Calculated properties

| Crystal | Symmetry | Case | Theory | Lowest zone-center optical phonon frequency (negative if imaginary) [1/cm] |
|---|---|---|---|---|
| SiC | P3m1 | +1.5% uniaxial strain along [11-20] | HSE06 | 169.9 |